Computed values

Crystal, Case, Method, Remark, Result
reaction 2 NiCp(NO)(g) + 3/2 [AlCl3]2(g) + 15/2 H2(g) → Ni2Al3(s) + 2 CpH(g) + N2(g) + 9 HCl(g) + 2 H2O(g), -, ωB97M-V with measured sublimation enthalpies and rev-vdW-DF2's formation energy of the solid, this method missed its lab check, ΔH_rxn(298 K) 0.37 eV
"initially bare In0.5Ga0.5As(110), after adsorbing 16.5 Cl per nm²", 1.46 nm² cell, HSE06//r2SCAN+rVV10, "a rebuilt layer, which a real surface needn't reach; r2SCAN+rVV10 missed its lab check on level shifts; the alloy is an ordered stand-in", valence band maximum of the slab's upper half relative to vacuum -7.63 eV; vacuum-referenced CBM projected on the upper half of the slab -5.91 eV
α-CaF2, "yttrium–hydrogen defect pair (Y(Ca)–H(i)), charge 0, C4v symmetry, local vibrational mode: the 2nd highest of 3, 2-fold degenerate", r2SCAN meta-GGA, -, mode frequency (harmonic) 1014 cm-1; harmonic mode frequency computed with fewer finite displacements for comparison across exchange-correlation functionals 1019 cm-1; harmonic LVM frequency ω after D-for-H substitution at the defect 735 cm-1
adsorbate-free Ta(110), "N atom (bonded to 2 C and Si, and to Ta of the surface) of intact adsorbed SiMe3(NMe2), adsorbate coverage of 0.81 per nm²", PBEsol ΔSCF on r2SCAN+rVV10 geometries, not checked against measurements, "core-level N 1s binding-energy shift (relative to N bonded to 2 C and Si in gaseous SiMe3(NMe2), after adding the adsorbate-free surface's work function) 0.79 eV"